Simulation summary

Task: estimate the transition-state theory on optB88-vdW//r2SCAN+rVV10 result for (1-ethyl-1,4-cyclohexadiene)(ethylbenzene)ruthenium adsorbed on amorphous HfO₂ surface bearing 6.7 OH groups per nm² (supercell area 1.19 nm², p_gas = 10 Pa) (remark: not checked against measurements; crowded by its periodic images; one patch of a glass that a learned potential made).
Answer: base-10 logarithm of the equilibrium fractional coverage of the intact adsorbate at 250 °C, without reactions -1.0

Q: What does transition-state theory on optB88-vdW//r2SCAN+rVV10 give for bis(tert-butylimido)bis(dimethylamido)molybdenum adsorbed on a full inhibitor layer of trimethoxy(propyl)silane (bound by Si(nPr)(OMe)3 → SiC5H13O2* + CH2O* + ½ H2; 2.0 per nm²) on bare Mo(110) (1.54 nm² cell, gas at 10 Pa) (remark: not checked against measurements; with estimated vibrations)?
A: The base-10 logarithm of the equilibrium fractional coverage of the intact adsorbate at 250 °C, without reactions is -5.6.

Task: estimate the transition-state theory on HSE06-D3(BJ)//r2SCAN+rVV10 result for MoCl5 adsorbed on a full inhibitor layer of butanethiol (bound by BuSH + OH* → C4H9S* + H2O; 4.1 per nm²) on W native oxide, modeled as a-WO₃ with 4.1 OH/nm² (supercell area 1.46 nm², p_gas = 10 Pa) (remark: not checked against measurements; one patch of a glass that a learned potential made; with estimated vibrations).
Answer: base-10 logarithm of the equilibrium fractional coverage of the intact adsorbate at 400 °C, without reactions -7.5

Task: estimate the transition-state theory on HSE06-D3(BJ)//r2SCAN+rVV10 result for 1,3-dimethylimidazol-2-ylidene adsorbed on amorphous Al2O3 with 7.2 OH per nm² (1.11 nm² cell, gas at 10 Pa) (remark: not checked against measurements; one patch of a glass that a learned potential made; the slab has a lower form).
Answer: base-10 logarithm of the equilibrium fractional coverage of the intact adsorbate at 250 °C, without reactions 0.0

Task: estimate the transition-state theory on rev-vdW-DF2//r2SCAN+rVV10 result for MoOCl4 adsorbed on a full inhibitor layer of trimethoxy(propyl)silane (bound by Si(nPr)(OMe)3 + H* → SiC5H13O2* + CH4O; 2.8 per nm²), less one molecule per cell, on amorphous SiO2 with 4.1 OH per nm² (1.45 nm² cell, gas at 10 Pa) (remark: not checked against measurements; one patch of a glass that a learned potential made; the slab has a lower form; with estimated vibrations).
Answer: base-10 logarithm of the equilibrium fractional coverage of the intact adsorbate at 400 °C, without reactions -7.1

Task: estimate the transition-state theory on HSE06-D3(BJ)//r2SCAN+rVV10 result for (cyclopentadienyl)tris(dimethylamido)hafnium adsorbed on a full inhibitor layer of benzenethiol (bound by PhSH + NH2* → C6H5S* + NH3; 3.4 per nm²), less one molecule per cell, on amorphous Si₃N₄ with 4.3×10¹⁴ cm⁻² NH₂ and 4.3×10¹⁴ cm⁻² NH (supercell area 1.16 nm², p_gas = 10 Pa) (remark: not checked against measurements; one patch of a glass that a learned potential made; the slab has a lower form; with estimated vibrations).
Answer: base-10 logarithm of the equilibrium fractional coverage of the intact adsorbate at 250 °C, without reactions -7.3

Q: What does transition-state theory on r2SCAN+rVV10 give for HfCl4 adsorbed on a full inhibitor layer of ethanol (bound by EtOH → C2H5O* + ½ H2; 4.7 per nm²) on bare Cu(111) surface (supercell area 1.48 nm², p_gas = 10 Pa) (remark: not checked against measurements; with estimated vibrations)?
A: The base-10 logarithm of the equilibrium fractional coverage of the intact adsorbate at 250 °C, without reactions is -9.9.

Q: What does transition-state theory on rev-vdW-DF2//r2SCAN+rVV10 give for (cyclopentadienyl)tris(dimethylamido)hafnium adsorbed on a full inhibitor layer of hexafluoroacetylacetone (enol) (bound by Hhfac → C5HO2F6* + ½ H2; 2.5 per nm²), less one molecule per cell, on bare Ru(0001) surface (supercell area 1.57 nm², p_gas = 10 Pa) (remark: not checked against measurements; with estimated vibrations)?
A: The base-10 logarithm of the equilibrium fractional coverage of the intact adsorbate at 250 °C, without reactions is 0.0.

Q: What does transition-state theory on rev-vdW-DF2//r2SCAN+rVV10 give for tetraisopropoxohafnium adsorbed on a full inhibitor layer of aniline (bound by aniline → C6H6N* + ½ H2; 2.0 per nm²), less one molecule per cell, on bare W(110) surface (supercell area 1.48 nm², p_gas = 10 Pa) (remark: not checked against measurements; with estimated vibrations)?
A: The base-10 logarithm of the equilibrium fractional coverage of the intact adsorbate at 250 °C, without reactions is 0.0.

Task: estimate the transition-state theory on HSE06-D3(BJ)//r2SCAN+rVV10 result for HfCl4 adsorbed on a full inhibitor layer of trimethoxy(propyl)silane (bound by Si(nPr)(OMe)3 + H* → SiC5H13O2* + CH4O; 1.6 per nm²), less one molecule per cell, on amorphous Ta2O5 with 4.7 OH per nm² (1.27 nm² cell, gas at 10 Pa) (remark: not checked against measurements; one patch of a glass that a learned potential made; the slab has a lower form; with estimated vibrations).
Answer: base-10 logarithm of the equilibrium fractional coverage of the intact adsorbate at 250 °C, without reactions 0.0

Task: estimate the transition-state theory on r2SCAN+rVV10 result for tetrakis(dimethylamido)molybdenum adsorbed on a full inhibitor layer of aniline (bound by aniline → C6H6N* + ½ H2; 4.5 per nm²) on TiN (100), bare (supercell area 1.78 nm², p_gas = 10 Pa) (remark: not checked against measurements; its electronic state is in doubt; with estimated vibrations).
Answer: base-10 logarithm of the equilibrium fractional coverage of the intact adsorbate at 250 °C, without reactions -9.2

Q: What does transition-state theory on HSE06-D3(BJ)//r2SCAN+rVV10 give for tricarbonyl(trimethylenemethane)ruthenium adsorbed on a full inhibitor layer of butanal (bound by butanal + H* → C4H9O*; 3.0 per nm²) on hydroxylated monoclinic ZrO2(-111), with 4.5 bridging OH per nm² (1.33 nm² cell, gas at 10 Pa) (remark: not checked against measurements; with estimated vibrations)?
A: The base-10 logarithm of the equilibrium fractional coverage of the intact adsorbate at 250 °C, without reactions is -8.5.